At the PBEsol+U level, BLaPtRh2 (P4/mmm) shows a density of states within about 0.2 eV of the Fermi level of 0.174 states/eV per atom.

At the DFT-PBEsol level, N4Ru3W (Cmm2) shows a density of 9.993 g/cm³, a mean distance to the nearest neighbour of 2.033 Å, a lattice constant a of 5.269 Å, a lattice constant b of 5.385 Å, a lattice constant c of 6.360 Å and a mean distance from the Ru site to its 6 nearest neighbours of 2.248 Å.